DFT results

HSE gives a bismuth dopant on an iridium site (site 2 of 2) in FeIr3 [P4/mmm, no. 123] (on 1 of 24 sublattice sites) (remark: doubtful: it includes the strain energy of another functional's geometry) an energy of substitution of 1.04 eV.
optB86b-vdW predicts that As substituting for P (next to 3 Pd) in La2PtPdP2 [P-6m2] (1 in 8) (remark: doubtful: it includes the strain energy of another functional's geometry) has an energy of substitution of 0.27 eV.
r²SCAN-L gives Ba_Ca in SnCaO3 [R-3] (site fraction 1/6) (remark: doubtful: it includes the strain energy of another functional's geometry) an energy of substitution of 0.88 eV.
HSE gives Lu_Y (8-fold site) in Y5Ge3O [P6_3/mcm] (site fraction 1/20) (remark: doubtful: it includes the strain energy of another functional's geometry) an energy of substitution of 0.06 eV.
r²SCAN gives Co substituting for Nb in δ′-NbN [P63/mmc] (1 in 24) an energy of substitution of 3.20 eV.
PET-OMat-S (machine-learned potential) predicts that Si_Co in AlCoMn2 [F-43m] (site fraction 1/8) has an energy of substitution of 0.45 eV.
r²SCAN predicts that Se_S in a sheet of BiInS (site fraction 1/12) has an energy of substitution of 0.06 eV.
PET-MAD-S 1.6 (machine-learned potential) gives As_Ge (site 3 of 3) in ordered Ge0.75Si0.25 [Pmc2_1] (site fraction 1/24) an energy of substitution of 0.26 eV.